Calculated properties

* KNbO3 (perovskite), (110) film, in-plane biaxial strain of +2%, s.g. Cm, pseudocubic lattice vectors a ≤ b, one domain, T = 0 K, at fixed strain: r²SCAN+rVV10 with its own Born charges and ε∞ (remark: this method missed its lab check; functionals disagree over twofold along one direction; functionals give different space groups; the cell is polar, so this may be a frozen ferroelectric's response; one mode may be slightly unstable) static k-value in the a direction 36.6, zero-frequency dielectric constant for E ∥ b 36.6, static dielectric tensor component εcc 20.5